Calculated properties

HSE06 run on indium gallium zinc oxide InGaZnO4 (P2/m), Cr_Ga center, Ga and Zn ordered in rows, charge 0, spin 3/2, about Cs symmetry, nucleus: Cr with 5 O at 1.90 to 2.04 Å, part of the defect and with the most spin (remark: transition-metal guests' couplings missed their lab check; the orbital term is left out, and may be large) finished: ⁵³Cr isotropic HFCC a_iso = 28.9 MHz, chromium-53 anisotropic hyperfine coupling T (A∥ = a_iso + 2T) = 1.96 MHz
r2SCAN+rVV10 run on hydroxylated α-cristobalite SiO2(101) (single silanols, 4.9 OH/nm²), surface O atom (bonded to H and Si, and to Hf of the adsorbate; level with the adsorbate-free surface's top heavy atom) beside the adsorbed product of the step O-Hf(NEtMe)3* + H2Se → O-Hf(NEtMe)2(SeH)* + HNEtMe (earlier: Hf(NEtMe)4 binds at O-H and loses NEtMe as HNEtMe), θ = 0.61 nm⁻² (remark: the product may have lower forms) finished: d_O-H = 0.97 Å, d_O-Si = 1.66 Å, O–Hf(ads) bond length = 2.48 Å